TiGe2O6 in C222
functional: SevenNet-0 (machine-learned potential)
lowest optical phonon at the zone centre (negative if imaginary): -66.83 cm⁻¹

Lu1 O8 Sc1 Ta2 in Imm2
functional: SevenNet-0 (machine-learned potential)
lowest optical phonon at the zone centre (negative if imaginary): 67.82 cm⁻¹

Zn2SeTe in R3m, -3% biaxial strain in the (0001) plane
functional: PBE
lowest optical phonon at the zone centre (negative if imaginary): 46.84 cm⁻¹

ordered Si₀.₅Ge₀.₅ in P3m1
functional: PBE
lowest optical phonon at the zone centre (negative if imaginary): 64.73 cm⁻¹

ordered ZnSe₀.₂₅Te₀.₇₅ in P3m1
functional: PET-OMAD-S (machine-learned potential)
lowest optical phonon at the zone centre (negative if imaginary): 33.76 cm⁻¹

fluorite-type LuH2 in Fm-3m
functional: vdW-DF-cx
lowest optical phonon at the zone centre (negative if imaginary): 1008 cm⁻¹

CdHgSe2 in P3m1
functional: MACE-MPA-0 (machine-learned potential)
lowest optical phonon at the zone centre (negative if imaginary): 28.63 cm⁻¹

LiInHf2O6 in Pmm2
functional: MACE-MPA-0 (machine-learned potential)
lowest optical phonon at the zone centre (negative if imaginary): -131.3 cm⁻¹